r2SCAN+U gives tetragonal SnFeSr2O6 (space group I4/m, No. 87) a largest atomic moment of 3.41 μB, a magnetisation of 0.38 T, a size of the spin polarisation at Fermi level of 100 % and a lead of parallel spins over the best other order of 15 meV per magnetic atom. r2SCAN meta-GGA predicts that trigonal Al3Mo2 (space group P-3m1, No. 164) has a volume of 17.8 Å³/atom.